DFT results

We ran DD-r2SCANH with spin-orbit coupling on trigonal HgSb2O6 in P-31m, #162 and found that its calculated band gap is 2.95 eV.

When tusionite (MnSnB2O6) is calculated with PBE+U, the calculated band gap is 2.76 eV.

When MnAlSb2O6 in P-1 is calculated with r2SCAN+rVV10, the density is 4.90 g/cm³.

When monoclinic ZrNa2S3 in C2/m, #12 is calculated with HSE06, the calculated least direct gap is 2.83 eV.

We ran r2SCAN on monoclinic Ni2GdB2 in C2/c, #15 (remark: the magnetic order is undecided) and found that its magnetic moment is 1.44 μB/atom.

We ran r2SCAN+rVV10 on triclinic PtPb2I6 in P-1, #2 and found that its density is 6.57 g/cm³, its energy above competing phases is 24 meV/atom and its cohesive energy is 2.86 eV/atom.

When Bi2CoMnO6 in P21/c is calculated with r2SCAN+U, the volume is 11.8 Å³/atom.

When tetragonal Nb2OTe2 in I4/mmm, #139 is calculated with r2SCAN+rVV10, the volume is 23.5 Å³/atom.

When hexagonal Ti5CSb3 in P63/mcm, #193 is calculated with r2SCAN, the volume is 16.8 Å³/atom.

We ran r2SCAN+rVV10 on Li2SrCl4 in I-42m and found that its magnetic moment is 0.00 μB/atom.

When hexagonal Fe2BaO4 in P6322, #182 is calculated with r2SCAN+U, the density is 4.56 g/cm³ and the energy above competing phases is 21 meV/atom. Measurements on Fe2BaO4 (hexagonal, P63/mmc) find a density of 4.78 g/cm³ (298 K, X-ray).

When cubic Pd6ThCa in Fm-3m, #225 is calculated with r2SCAN, the density is 10.72 g/cm³, the cohesive energy is 4.88 eV/atom and the states at Fermi level is 0.25 per eV per atom.

We ran r2SCAN+U on V3Tc2F15 in Cm and found that its density is 3.44 g/cm³, its energy above competing phases is 27 meV/atom and its states at Fermi level is 0.13 per eV per atom.

When orthorhombic TiCsCl3 in Cmcm, #63 is calculated with r2SCAN+rVV10, the magnetic moment is 0.00 μB/atom.

We ran r2SCAN+rVV10 on rhombohedral SrCsCl3 in R-3c, #167 and found that its formation energy is -2.69 eV/atom.

When cubic IrV6Si in Pm-3, #200 is calculated with r2SCAN, the formation energy is -0.52 eV/atom.